## Ti (hcp) bicrystal with a (20-25) symmetric tilt boundary, rotation axis [1-210]
RPBE results
remark: the same calculation in r2SCAN missed its lab check; may depend on the cell's size
grain boundary energy: 0.597 J/m²

## (31-41) twin boundary in Mg-type Hf
DFT (PBEsol) results
remark: the same calculation in r2SCAN missed its lab check
grain boundary energy: 0.760 J/m²